Simulation summary

Formula; Case; Theory; Remark; Result
(110)-oriented silicon with hydrogen surface termination outside the reaction site; band of the Ge-Si stretch of SiH3 bonded to Ge (2 modes per cell) at the reacting site after the step Si2H6(g) → SiH3* + SiH3* (at two bonded surface atoms (bare Ge and bare Ge)), 1.3 nm² supercell; GGA-PBEsol; "not checked against measurements; the product may have lower forms; rough, from few k-points"; in-plane IR intensity per cell (x + y) 1.7 km/mol
amorphous SiO2 with 4.1 OH per nm²; "band of the Hf-N stretch of N bonded to two C and Hf (mixed with the rock of CH3 bonded to C; 2 modes per cell) at the reacting site after the step O-H* + O-Hf(NEtMe)3* → (O)2Hf(NEtMe)2* + HNEtMe (earlier: Hf(NEtMe)4 binds at O-H and loses NEtMe as HNEtMe), 1.5 nm² cell"; r2SCAN+rVV10; "not checked against measurements; one small patch, and a learned potential made the glass; the product may have lower forms"; infrared intensity I_⊥ (per cell, field perpendicular to the surface plane) 11 km/mol